First-principles data

Er-doped wurtzite AlN with Er on 4.17% of cation sites (zero pressure, one Al<sub>46</sub>Er<sub>2</sub>N<sub>48</sub> SQS) was studied in LDA, where its √(C<sub>33</sub>^D/ρ) equals 10.05 km s⁻¹.
the gas-phase dissociation In(allyl)Me⁻ → InMe + allyl⁻ was studied in ωB97M-V//ωB97X-D3(BJ) (remark: not checked against measurements; a structure keeps a stray imaginary mode), where its fragmentation energy at 0 K equals 1.63 eV.
A substitutional Zn impurity at the Al site in corundum (aluminium oxide) (q = -1) was studied in r²SCAN (remark: such values missed their lab check), where its initial-state chemical shift of the O 1s binding energy with respect to the defect-free host, averaged over 3 atoms located 1.9 Å from the center of the defect equals -0.68 eV, its initial-state chemical shift of the O 1s binding energy with respect to the defect-free host, averaged over 3 atoms located 2.2 Å from the center of the defect equals -0.90 eV and its initial-state chemical shift of the O 1s binding energy with respect to the defect-free host, averaged over 2 atoms located 3.2 Å from the center of the defect equals -0.36 eV.
a freestanding AlN thin film with (0001) orientation and 6 cation layers derived from the wurtzite structure (P63mc) (2×2 slab, F⁻ on the positive side and H⁺ on the negative side, each at a coverage of 3 per 33 Å²) was studied in r²SCAN+rVV10 (remark: not checked against measurements), where its percent change in the distance between cation planes 1 and 2 with respect to the bulk (counting from the positively polarized surface) equals 0.4 %, its percent change in the distance between cation planes 2 and 3 with respect to the bulk (counting from the positively polarized surface) equals 0.5 %, its percent change in the distance between cation planes 3 and 4 with respect to the bulk (counting from the positively polarized surface) equals 0.5 %, its percent change in the distance between cation planes 4 and 5 with respect to the bulk (counting from the positively polarized surface) equals 0.5 % and its percent change in the distance between cation planes 5 and 6 with respect to the bulk (counting from the positively polarized surface) equals 0.6 %.
Within r²SCAN, the (114)[1-10] STGB in C11b MoSi<sub>2</sub> (remark: not checked against measurements) is found to have a GBE (grain boundary energy) of 1.928 J/m^2 and a V<sub>exc</sub>/A of 0.18 Å.
the aqueous cleavage of the Si-N bond of SiH2(NH2)-NHSiH3 (a cluster model of hydrogen-rich nitride or polysilazane) by F⁻ (3 additional explicit water molecules, 1 M etchant, associative pathway, not the lowest path found) was studied in ωB97M-V/C-PCM//B3LYP-D4 (remark: this method missed its lab check; rough, as a constrained structure stands in for a saddle; ωB97M-V's Si-N barriers are far below those from measured etch rates), where its overall free-energy barrier ΔG‡ (25 °C, largest climb from the reactants or any earlier minimum) equals 70.7 kJ mol⁻¹.
HfO<sub>2</sub> (Pbcn, SG 60) with cadmium at 6.25% of cation sites, charge neutrality being kept by oxygen vacancies at 3.12% of oxygen sites (zero pressure, one Hf<sub>30</sub>Cd<sub>2</sub>O<sub>62</sub> SQS) was studied in r²SCAN+rVV10 (remark: not checked against measurements), where its shortest pseudocubic lattice parameter equals 4.919 Å, its intermediate edge length of the pseudocubic cell equals 5.220 Å and its length of the longest pseudocubic cell edge equals 5.715 Å.
the gas-phase dissociative ionization e⁻ + SnEtCl3 → SnCl3⁺ + C2H5 + 2 e⁻ was studied in ωB97M-V//ωB97X-D3(BJ) (remark: not checked against measurements), where its thermochemical reaction threshold ΔE(0 K) equals 11.45 eV.
Ga-doped SiGe (F-43m, 8.7×10²⁰ cm⁻³, 3.7% of Ge sites substituted) (ordered alloy, neutral dopants in a periodic supercell, undoped r2SCAN lattice parameters, without SOC) was studied in TASK on r²SCAN geometries (remark: the same calculation in HSE06 missed its lab check), where its computed bandgap shift upon doping, measured between the host-like band edges equals -0.074 eV.
the gas-phase ion-pair dissociation e⁻ + CrBr<sub>3</sub> → CrBr<sub>2</sub>⁺ + Br⁻ + e⁻ was studied in B2GP-PLYP-D3(BJ)//ωB97X-D3(BJ) (remark: not checked against measurements; spin-contaminated), where its thermochemical reaction threshold ΔE(0 K) equals 8.34 eV.
Within ωB97M(2)//PBE0-D3(BJ), the gas-phase reaction B(CH2SiMe3)Cl2 → BCl2 + CH2SiMe3 (remark: not checked against measurements) is found to have a bond dissociation enthalpy at 298 K of 460.4 kJ mol⁻¹.
SiH<sub>2</sub> on the Ni/Si-terminated (111) surface of NiSi was studied in r²SCAN+rVV10//rev-vdW-DF2 (remark: the same calculation in rev-vdW-DF2 missed its lab check), where its formation energy relative to SiH<sub>4</sub>(g) and H<sub>2</sub>(g) equals -0.79 eV.
Within LAK + Boltzmann transport with a constant relaxation time, Zr2TlC (P63/mmc) (r2SCAN structure) (remark: the same calculation in r2SCAN missed its lab check on Hall coefficients for a constant mean free path; so anisotropic that a polycrystal's value can lie far from the mean) is found to have an ordinary R<sub>H</sub> at 295 K (H ∥ a, low-field limit, negative if electron-like) of 8.66 ×10⁻¹⁰ m³/C, a low-field ordinary Hall coefficient R<sub>H</sub> at 295 K for B ∥ c of 3.00 ×10⁻¹⁰ m³/C and a direction-averaged initial slope dρ_H/dB of the ordinary Hall resistivity at 295 K (negative if electron-like) of 6.77 ×10⁻¹⁰ m³/C.
Within r²SCAN, the Σ43 (335)[1-10] symmetric tilt grain boundary in diamond-cubic C (remark: from thin grains and few k-points, so it can be tenths of an eV off) is found to have an energy of the highest occupied state relative to the bulk valence-band top of -0.27 eV and an energy of the lowest empty state relative to the bulk conduction-band edge of -0.34 eV.
Within HISS, Cl_i in low-density a-InGaZnO<sub>4</sub> (ρ = 4.75 g/cm³) (where the charge -1 state is a chloride ion with Cl bound to one Zn at 2.39 Å and one In at 2.54 Å, Fermi energy at the conduction band edge, relative to half a Cl<sub>2</sub> molecule) (remark: a learned potential made the glass; not checked against measurements; one site in one model; includes a lasting rearrangement of the glass) is found to have a formation energy in charge state -1 of -2.96 eV.
Within r²SCAN molecular dynamics, the recoil ejection of HfF from the surface of fluorinated monoclinic HfO2(001), with 7.6 bridging F per nm² (kick along the outward normal to the group HfF as a whole with ligands that it shared with its neighbours, which has 4 Hf-O, 1 Hf-F and 1 F-Hf bonds to the surface and whose Hf lies 1.13 Å below the highest atom, 1.06 nm² cell at 0 K, one trajectory after a recoil of 14.26 eV) (remark: may be off, as the trajectory didn't conserve energy well) is found to have a force on the HfF group directed back towards the surface at 15.18 fs of 6.07 eV/Å, a force on the HfF group directed back towards the surface at 31.57 fs of 4.68 eV/Å, a force on the HfF group directed back towards the surface at 49.51 fs of 4.30 eV/Å, a force on the HfF group directed back towards the surface at 69.26 fs of 6.26 eV/Å, a force on the HfF group directed back towards the surface at 98.45 fs of 2.40 eV/Å and a force on the HfF group directed back towards the surface at 137.65 fs of 1.35 eV/Å.
the fcc Cu(111) / δ-Ni2Si(010) junction (lower crystal first, 20:3 ratio of surface cells, max. strain 2.3%, 1° between close-packed directions of adjacent crystals) was studied in PBEsol (remark: the same calculation in r2SCAN missed its lab check; an idealized interface), where its work of adhesion between the lower Cu and the upper Ni<sub>2</sub>Si equals 3.25 J/m^2.
the elementary step CHOH* + * → COH* + H* on Ir(111) was studied in RPBE//rev-vdW-DF2 (remark: not checked against measurements), where its reaction energy with each species adsorbed separately equals -0.52 eV.
The reaction [C2H3O2]* + HfCp(NMe2)3 → NMe2* + [C2H3O2]Hf(C5H5)(NMe2)2 (HfCp(NMe2)3 = (cyclopentadienyl)tris(dimethylamido)hafnium) at a full inhibitor layer of acetic acid (bound by AcOH + NH2* → C2H3O2* + NH3; 4.3 per nm²), less one molecule per cell, on amorphous Si3N4 with 4.3 NH2 and 4.3 NH per nm² (1.16 nm² cell) was studied in HSE06-D3(BJ)//r²SCAN+rVV10 (remark: not checked against measurements; its edge-sharing tetrahedra may be unusually reactive; one patch of a glass that a learned potential made; the separated products may be too high; the slab has a lower form), where its ΔE<sub>r</sub> for non-interacting reactants going to non-interacting products equals -0.85 eV.
Within HSE06, a single silicon vacancy near the boundary between SiO<sub>2</sub> and (001) Si<sub>0.75</sub>Ge<sub>0.25</sub> epitaxially strained to Si (8.9 Å into the Si0.75Ge0.25 from interface 2, at a site bonded to 1 Ge + 3 Si, Fermi level at the VBM of Si0.75Ge0.25, against Si) (remark: one site in one model; not checked against measurements) is found to have a defect formation energy in charge state +2 of 4.20 eV and a defect formation energy in charge state 0 of 3.76 eV.
the B–I pair (neutral atoms, isolated) (ΔE = E<sub>pair</sub> − ΣE_atom, lowest electronic state identified) was studied in scalar-relativistic LDA (remark: not checked against measurements), where its potential energy of interaction with the atoms 0.5 Å apart equals 595.1 eV, its potential energy of interaction with the atoms 0.6 Å apart equals 346.0 eV, its potential energy of interaction with the atoms 0.7 Å apart equals 209.1 eV, its potential energy of interaction with the atoms 0.8 Å apart equals 132.4 eV, its potential energy of interaction with the atoms 0.9 Å apart equals 86.85 eV and its potential energy of interaction with the atoms 1 Å apart equals 57.32 eV.
Within r²SCAN, an O atom (bonded to 2 In and 2 Zn; to 2 In, 1 Ga and 1 Zn without the defect; 3.96 Å from the defect) at interstitial H (charge -1; as H on metal; nearest metals Zn at 1.6 Å, Zn at 1.7 Å, Zn at 2.9 Å, Ga at 3.2 Å and In at 3.5 Å) in a-In–Ga–Zn–O with cation ratio In:Ga:Zn = 1:1:4 (remark: not checked against measurements; a learned potential made the glass; usually not the lowest form at this charge; includes a lasting rearrangement of the glass; without the cell's charged background, about 0.2 eV higher per unit of positive charge; with the core hole its sign may differ) is found to have an initial-state oxygen 1s core-electron binding energy minus its mean value in the film without defects of -0.55 eV and an initial-state oxygen 1s core-electron binding energy minus that of the same atom without the defect of -0.36 eV.
Within r²SCAN ΔSCF, an In atom (with a share of the trapped electrons; neighbours O at 2.11, 2.13, 2.16 and 2.65 Å; nearest metal In at 2.78 Å; 4.52 Å from the defect) at interstitial H (charge -1; as a hydroxyl; nearest metals Zn at 2.4 Å, In at 2.6 Å, In at 2.8 Å, In at 2.9 Å and In at 3.1 Å) in a-In–Ga–Zn–O with cation ratio In:Ga:Zn = 5:1:6 (remark: not checked against measurements; a learned potential made the glass; metals trap two of the electrons, and in HSE06 such forms are almost never as stable as charge +1; includes a lasting rearrangement of the glass; without the cell's charged background, about 0.2 eV higher per unit of positive charge) is found to have an In 3d BE shift vs. mean In BE of the defect-free film of -0.20 eV.
Within PBEsol on r²SCAN+rVV10 geometries, a polar o-phase (Pca21) ZrO<sub>2</sub> (111) layer between two grounded Rh (111) contacts (thickness 6 cation planes, fcc-Rh strained in plane to the ferroelectric, atomically sharp interfaces, monodomain, polarization with respect to the cubic fluorite phase) (remark: not checked against measurements) is found to have a through-thickness electric field in the film (positive along P, negative against it) of 0.7 MV/cm.
Within DLPNO-CCSD(T)/CBS//B3LYP-D4 plus ωB97M-V/SMD solvation with no outer waters, [Ga(H<sub>2</sub>O)<sub>6</sub>]³⁺(aq) + C<sub>3</sub>H<sub>4</sub>N<sub>2</sub>(aq) ⇌ [Ga(C<sub>3</sub>H<sub>4</sub>N<sub>2</sub>)(H<sub>2</sub>O)<sub>5</sub>]³⁺(aq) + H<sub>2</sub>O (ligand, in any protonation state: pyrazole) (remark: the same calculation in ωB97M-V/SMD missed its lab check; the method's mean absolute error on like measurements is 9.5 log units) is found to have a log10 of the stability constant at 25 °C of 3.5.
Within r²SCAN, Si-doped GaAs (F-43m, 6.9×10²⁰ cm⁻³, 3.12% of As sites substituted) (regularly spaced neutral dopants, constrained to the pristine r2SCAN cell, no SO coupling) (remark: the same calculation in HSE06 missed its lab check) is found to have a shift of the absorption onset to higher energy on adding as many holes to the rigid bands of the undoped host of 0.417 eV, a rigid-band optical mass of the undoped host at the same hole density of 0.409 m_e and an unscreened plasma frequency ħω_p (rigid-band model of the undoped host, same hole density) of 1.52 eV.
Within r²SCAN, Zr at the Σ17 (530)[001] symmetric tilt grain boundary in bcc Mo (one solute atom per 0.87 nm²) (remark: not checked against measurements) is found to have an E(solute at its as-cleaved free-surface site) − E(solute on a substitutional site in bulk Mo) of -0.88 eV.
A substitutional Br impurity at the O site in ZrSiO<sub>4</sub> (zirconium orthosilicate) (I4<sub>1</sub>/amd, tetragonal) was studied in HSE06 (remark: this method missed its lab check), where its max. stable charge state q equals 1 e and its lowest stable charge state equals -1 e.
Within a collision-limit estimate on ωB97M-V//PBE0-D3(BJ) with Lindemann falloff, the gas-phase reaction Zn(C2H5)Br → Zn(C2H5) + Br (remark: not checked against measurements) is found to have a log10 of an upper bound on the rate constant in s⁻¹ at 300 °C, in 100 Pa of N<sub>2</sub> of -18.7.
Within r²SCAN, an In atom (bonded to 6 O at 2.07 to 2.38 Å) in amorphous In-Ga-Zn oxide (In:Ga:Zn = 4:1:1) (defect-free, quenched sample 3) (remark: such values missed their lab check, which had only other elements; a learned potential made the glass) is found to have a ¹¹⁵In quadrupolar coupling constant C_Q of 205 MHz and an asymmetry parameter of the nuclear quadrupole interaction of 0.85.
Within rev-vdW-DF2, the reaction chain-C6* → 2 CCC* on Al/Rh-terminated RhAl(110) (chain-C6: a chain of bare carbon atoms) (remark: this method missed its lab check; a much lower path may exist) is found to have an activation energy (E<sub>a</sub>) relative to the adsorbed reactant state of 2.21 eV.
A substitutional Y impurity at the Mg site in MgO (magnesia) (Fm-3m, cubic) (q = +1, without phonon-carrier scattering) was studied in PBEsol (partly with r²SCAN force constants) + T-matrix and Boltzmann transport (remark: the same calculation in r2SCAN missed its lab check on dopants that give free carriers; the defect's scattering is probably a little low), where its lattice contribution to the thermal conductivity at 300 K with 1 × 10¹⁷ defects per cm³ equals 54.2 W/m·K, its k<sub>L</sub> (300 K, defect conc. 1e18 cm⁻³) equals 53.9 W/m·K, its κ<sub>L</sub> at 300 K with 1 × 10¹⁹ defects/cm³ equals 51.5 W/m·K, its lattice heat conductivity for 1 × 10²⁰ defects per cubic centimetre at 300 K equals 39.7 W/m·K and its κ<sub>lat</sub>(300 K) at a defect concentration of 1×10²¹ cm⁻³ equals 19.3 W/m·K.